First-principles data

HSE06 gives a neutral Pd vacancy (site 1 of 5) in Pd14InSb [P4/mmm] (32-atom cell, from the pure elements) (remark: doubtful: it includes the strain energy of another functional's geometry) an energy of formation of 1.64 eV.